Task: estimate the PBEsol result for randomly placed W atoms on Hf sites in HfN [Fm-3m] (12.0 per 100 lattice sites, or 24% of the Hf sites).
Answer: shortest W–W distance 2.69 Å, d$_{min}$(W–Hf) 2.83 Å, d$_{min}$(W–N) 2.04 Å, shortest Hf–Hf distance 3.00 Å, d$_{min}$(Hf–N) 2.10 Å and shortest N–N distance 2.76 Å